DFT results

NbCo2 (P63/mmc), -0.5% uniaxial strain along [0001]
functional: DFT-HSE06
remark: doubtful
energy relative to the unstrained cell: 0.266 meV/atom
uniaxial stress, positive in tension: -1.001 GPa

Al3Au3Zr2Sc (Amm2), -1% (001) biaxial strain
functional: MACE-MPA-0 (machine-learned potential)
energy relative to the unstrained cell: 2.011 meV/atom
mean in-plane stress, positive in tension: -1.718 GPa

RuZrSi (P-62m), [11-20] axis strained by +4.5%, remaining dimensions unchanged
functional: MACE-MPA-0 (machine-learned potential)
energy relative to the unstrained cell: 30.02 meV/atom
uniaxial stress, positive in tension: 12.56 GPa

CuPd2Zr (I4/mmm), (110) in-plane biaxial strain of -4.5%, no out-of-plane cell relaxation
functional: EAM (force field)
remark: doubtful: it relaxed to a cell whose proportions differ from the given one's by over 8%
energy relative to the unstrained cell: 83.89 meV/atom
mean in-plane stress, positive in tension: -21.05 GPa

Sr2PbB3P3O15 (C2), +3% uniaxial strain along [100], other dimensions held
functional: DFT-PBEsol
energy relative to the unstrained cell: 4.360 meV/atom
uniaxial stress, positive in tension: 4.267 GPa

D022 Pd3Ta, (110) in-plane biaxial strain of +1%, no out-of-plane cell relaxation
functional: SevenNet-l3i5 (machine-learned potential)
energy relative to the unstrained cell: 4.296 meV/atom
mean in-plane stress, positive in tension: 4.307 GPa

In2GaAlP4 (R3m), -0.8% biaxial strain in the (0001) plane
functional: GFN1-xTB (tight binding)
energy relative to the unstrained cell: 1.278 meV/atom
mean in-plane stress, positive in tension: -1.066 GPa

Au2Ag5 (I4/mmm), +2% (100) biaxial strain
functional: DFT-HSE06
energy relative to the unstrained cell: 8.061 meV/atom
mean in-plane stress, positive in tension: 3.532 GPa